First-principles data

Q: What does r2SCAN+rVV10 give for bixbyite-type Y2O3(111) with 1.5 HBr per nm² adsorbed on the clean surface (1.94 nm² supercell)?
A: The VBM of the upper half of the slab vs. vacuum is -6.30 eV and the LUMO level of the upper half of the slab relative to vacuum is -1.83 eV.

Task: estimate the LAK ΔSCF on r2SCAN geometries result for an O atom (neighbours Ga at 1.86 Å (which has 4 O), Ga at 1.89 Å (4 O), In at 2.17 Å (6 O)) in amorphous In-Ga oxide (In:Ga = 1:2) (defect-free, quenched sample 7) (remark: not checked against measurements; a learned potential made the glass).
Answer: core-electron binding energy shift ΔCEBE of O 1s from the O mean in the defect-free film 0.10 eV

Task: estimate the PBEsol on HSE06 geometries result for Si on Hf's site next to a vacancy of O in HfO2 (Pca21) (charge -3, spin 1/2, on the O site with 3 Hf at a mean 2.10 Å, about C1 symmetry, nucleus: Si with 2 O at 1.76 to 1.79 Å and 2 Hf at 2.59 to 2.83 Å, part of the defect and with the most spin) (remark: the electron may be partly the host's own; the isotropic part lacks core polarization).
Answer: isotropic hyperfine constant a(²⁹Si) -199 MHz and ²⁹Si anisotropic HFCC A_aniso (A∥ = A_iso + 2A_aniso) -22.5 MHz

Task: estimate the harmonic transition-state theory on optB88-vdW//rev-vdW-DF2 result for the elementary step CH3CH(CH3)OH* → CH3CH(CH3)O* + H* on N(CH3)2-covered Mo(110) with 4.5 preadsorbed N(CH3)2 per nm² (supercell area of 1.12 nm²) (remark: the same calculation in rev-vdW-DF2 missed its lab check on clean surfaces' barriers; the layer rearranges into a higher form than its reference, and a lower one may exist; may be too fast, as any rise to the separated fragments isn't counted).
Answer: base-10 logarithm of the forward reaction rate constant in s⁻¹ at 200 °C 7.7, base-10 logarithm of the forward reaction rate constant in s⁻¹ at 300 °C 8.2 and base-10 logarithm of the forward reaction rate constant in s⁻¹ at 400 °C 8.6

Task: estimate the LAK on r2SCAN geometries result for an O atom (bonded to 2 Ga and 1 Zn; 2.78 Å from the defect) at interstitial H (charge -1; as H on metal; nearest metals Ga at 1.6 Å, Zn at 2.1 Å, Zn at 2.8 Å, Ga at 2.9 Å and Zn at 3.5 Å) in amorphous Ga-Zn oxide (Ga:Zn = 2:1) (remark: such values missed their lab check; a learned potential made the glass; usually not the lowest form at this charge; includes a lasting rearrangement of the glass).
Answer: ¹⁷O QCC (C_Q) 5.33 MHz

Q: What does HSE06 ΔSCF on r2SCAN geometries give for an O atom (neighbours Zn at 1.96 Å (which has 4 O), Zn at 2.01 Å (4 O), Zn at 2.12 Å (5 O), In at 2.13 Å (5 O)) in amorphous In-Zn oxide (In:Zn = 1:3) (defect-free, quenched sample 7) (remark: not checked against measurements; a learned potential made the glass)?
A: The core-electron binding energy shift ΔCEBE of O 1s from the O mean in the defect-free film is 0.48 eV.

Q: What does HSE06 ΔSCF on r2SCAN+rVV10 geometries give for a surface Si atom (bonded to 3 Si, and to C of the adsorbate; 1.9 Å below the adsorbate-free surface's top heavy atom) beside reacted C2H2 (turned into C2H2Cl (with Cl from the slab, on Si)) on Si(100)-(2×1):Cl with Cl–Si–Si–Cl dimers (surface coverage 0.85 nm⁻²) (remark: other products may be lower)?
A: The BE(Si 2p3/2) relative to E_vac of the surface prior to adsorption (single-line experimental calibration) is 105.26 eV and the ΔEB(Si 2p3/2) relative to the substrate line is 0.19 eV.

Task: estimate the r2SCAN+rVV10 with HSE06 band edges result for interstitial O in rock-salt PbSe (Fm-3m) (with the pure elements as reservoirs) (remark: a lower state may be missing; not checked against measurements).
Answer: formation energy ΔEf with the Fermi level at the center of the bandgap -0.65 eV and ground-state defect charge for EF − EV = Eg/2 -2 e

Q: What does TASK give for an Al vacancy near the interface of pseudomorphic Al0.5Ga0.5N on GaN(0001) (3.5 Å into the Al0.5Ga0.5N from interface 2, the N face, (000-1), of GaN against Al0.5Ga0.5N, at a site bonded to 4 N) (remark: one site in one model; the same calculation in HSE06 missed its lab check)?
A: The ε(0/-1) − E_VBM, GaN is 0.72 eV, the ε(-1/-2) − E_VBM, GaN is 1.17 eV and the ε(-2/-3) − E_VBM, GaN is 1.58 eV.

Q: What does ωB97M-V/C-PCM//B3LYP-D4 give for OH⁻ attack on a GeH2(SiH3)-SiH3 cluster representing SiGe with Ge–Si bond rupture in aqueous medium (plus 4 explicit H2O, etchant conc. 1 M, proceeding associatively on a path other than the lowest found) (remark: this method missed its lab check; ωB97M-V's barriers for Ge and SiGe are far above those from measured etch rates)?
A: The maximum Gibbs energy rise from the reactants or any minimum to a later transition state at 25 °C is 136.9 kJ mol⁻¹.

Task: estimate the harmonic transition-state theory on optB88-vdW//rev-vdW-DF2 result for the reaction (CH3)3CNH2* → CH3C(CH2)(CH3)NH2* + H* on Rh(111) precovered with 1.9 (Cp) per nm² (1.57 nm² cell) (remark: the same calculation in rev-vdW-DF2 missed its lab check on clean surfaces' barriers; any barrier to entering the layer is left out; may be too fast, as any rise to the separated fragments isn't counted).
Answer: log10 of the reactive uptake coefficient at 300 °C, excluding site blocking by the layer -0.4

Q: What does rev-vdW-DF2 give for the reaction Ru(cod)(CO)3* → Ru(cyclo[CCH2CH2CHCHCH2CH2CH])(CO)3* + H* on Ru(0001) precovered with 7.5 CO per nm² (1.59 nm² cell, cod: 1,5-cyclooctadiene)?
A: The length of the breaking C-H bond in the transition state is 1.55 Å, the abs(ν_imag) at the TS, rigid slab is 430 cm-1, the net Bader charge of the adsorbate at the transition state is -0.80 e and the change in forward activation energy on including zero-point energy is -0.18 eV.

Task: estimate the DD-r2SCAN result for the Al_Si-B_Si complex in Si2N2O (#36) (ground-state configuration in each charge state) (remark: its two charges lie on unlike sites or axes; not checked against measurements).
Answer: E(0/-) - E_VBM 1.87 eV, pressure coefficient of the (0/-1) charge transition level with respect to the valence band edge 9 meV/GPa and pressure coefficient of the energy separation from the (0/-1) level up to the CBM 54 meV/GPa

Task: estimate the r2SCAN result for the Mn_Ga-Be_i complex in wurtzite GaN (#186) (charge state +1, Cs symmetry).
Answer: average Be–N bond length over 3 bonds to the defect Be 1.683 Å and total spin moment m_spin 5 Bohr magnetons

Q: What does LC-ωPBE-D3(BJ)/SMD//B3LYP-D4 give for the aqueous cleavage of the Si-N bond of Si(NHSiH3)2(OH)-NHSiH3 (a cluster model of silicon nitride) by H3PO4 with H3O⁺ (3 further explicit waters, etchant at 1 mol/L, its parts already together, a second alternative to the lowest path found, associative path) (remark: this method missed its lab check; ωB97M-V's Si-N barriers are far below those from measured etch rates)?
A: The maximum Gibbs energy rise from the reactants or any minimum to a later transition state at 25 °C is 48.2 kJ mol⁻¹.

Q: What does r2SCAN give for the C_O-H complex near the amorphous Al2O3/bixbyite In2O3(001) interface (located in bixbyite-type In2O3 at a distance of 2.5 Å from interface 1) (remark: one site in one model; includes a wider rearrangement of the stack; the passivant doesn't stay bonded at the defect; an unsure charge correction; its depth differs with its charge; not checked against measurements)?
A: The binding energy (positive if bound) relative to interstitial H 7.3 Å into the bixbyite In2O3 (Fermi level at the CBM of bixbyite In2O3) is 0.07 eV.

Q: What does HSE06 on r2SCAN+rVV10 geometries give for orthorhombic antipolar Hf0.5Zr0.5O2 (space group No. 61, Pbca) containing strontium on 3.12% and tungsten on 3.12% of its cation sites (unstressed, disorder represented by a single Hf15Zr15SrWO64 quasirandom cell) (remark: not checked against measurements)?
A: The top of the occupied states relative to that of the polar Pca2_1 phase, anion-aligned is 0.00 eV and the conduction-band-minimum shift from the polar Pca21 phase's value, anion-aligned is -0.07 eV.

Q: What does RPBE//rev-vdW-DF2 give for Al(CH3)2Cl adsorbed on the N(CH3)2-precovered Al-terminated Al3Ta(110) surface (3.6 N(CH3)2/nm²) (supercell area of 1.4 nm²) (remark: the same calculation in rev-vdW-DF2 missed its lab check on clean surfaces)?
A: The chemisorption or physisorption energy (negative if bound) is 1.10 eV and the change in adsorption energy relative to the clean surface (positive = weaker binding) is 1.72 eV.

Task: estimate the ωB97X-D3(BJ) result for the gas-phase ligand exchange TaCp(CO)4 + AlH3 → TaH(CO)4 + AlH2Cp.
Answer: entropy change at 298 K and 1 bar from the separated reactants to the singlet activated complex of step 1 of 2 -167.4 J/(mol K) and ZPE contribution to ΔH‡ referenced to infinitely separated reactants (singlet channel, step 1 of 2) 8.7 kJ mol⁻¹

Q: What does LAK on r2SCAN geometries give for an O atom (bonded to 3 Ga; 3.16 Å from the defect) at an O vacancy holding one H (charge -1; as H on metal; the missing O was bonded to 1 In and 2 Ga; nearest metals Ga at 1.4 Å, Ga at 1.6 Å, In at 2.4 Å, Ga at 2.9 Å and Ga at 3.4 Å) in In-Ga-O in the amorphous phase (In:Ga at. ratio 1:5) (remark: such values missed their lab check; a learned potential made the glass; metals trap two of the electrons, and in HSE06 such forms are almost never as stable as charge +1)?
A: The ¹⁷O QCC (C_Q) is 3.98 MHz.

Q: What does harmonic transition-state theory on RPBE//rev-vdW-DF2 give for the reaction CH3CH2CH3* → CH3CH2CH2* + H* on Pt(111) (remark: the reactant is unbound in this method, so this means little)?
A: The base-10 logarithm of the forward reaction rate constant in s⁻¹ at 200 °C is 3.6, the base-10 logarithm of the forward reaction rate constant in s⁻¹ at 300 °C is 5.1 and the base-10 logarithm of the forward reaction rate constant in s⁻¹ at 400 °C is 6.2.

Task: estimate the transition-state theory on HSE06-D3(BJ)//r2SCAN+rVV10 result for the ligand transfer F* + NbCl5 → Cl* + NbFCl4, which hands Cl to a top Zr atom (originally bonded to 5 F and 3 O) on fluorinated (-111) surface of monoclinic ZrO2 with 18.0 F atoms per nm² (1.33 nm² supercell) (remark: r2SCAN+rVV10 missed its lab check on barriers; a higher saddle may lie on the way; the products lie above the transition state; the starting site has a lower form; the surface is metastable, as it has a lower form).
Answer: log10 of the rate per vacant site in s⁻¹ for barrier crossing from the gas phase, 1 Torr and 150 °C 3.9, log10 of the rate per vacant site in s⁻¹ for barrier crossing from the gas phase, 1 Torr and 250 °C 3.1, log10 of the rate per vacant site in s⁻¹ for barrier crossing from the gas phase, 1 Torr and 350 °C 2.5, log10 of the first-order rate constant in s⁻¹ for reaction of the adsorbed reactant at 150 °C 6.0, log10 of the first-order rate constant in s⁻¹ for reaction of the adsorbed reactant at 250 °C 7.1 and log10 of the first-order rate constant in s⁻¹ for reaction of the adsorbed reactant at 350 °C 7.9

Task: estimate the DD-PBE0 on HSE06 geometries result for the Al_Si-C_Si complex in 4H-SiC (4H polytype, charge 0, spin 1/2, on the quasi-cubic site of Si and the quasi-cubic site of Si, about C1 symmetry, nucleus: C with 3 Si at 1.85 to 1.87 Å and 1 Al at 1.96 Å, 3.26 Å from the atom with the most spin).
Answer: ¹³C isotropic hyperfine parameter a_iso 7.79 MHz, axial component b of the carbon-13 hyperfine tensor (A∥ = a + 2b) 9.75 MHz and ∫(ρ↑ − ρ↓) dV over the atom's Voronoi cell 0.090 electrons

Task: estimate the HSE06 result for a Ge DB backed by three O atoms near the Ge(110)/GeO2 interface (2.0 Å into the a-GeO2 from interface 2) (remark: one site in one model; one charge is only metastable; this method missed its lab check).
Answer: +1/0 CTL with respect to the VBM of Ge -0.03 eV, distance of the (+1/0) trap level below EC of Ge 0.69 eV, trap energy ET − EV for the +1/0 transition, with respect to the a-GeO2 valence band 3.35 eV and EC − Et (+1/0, a-GeO2) 1.84 eV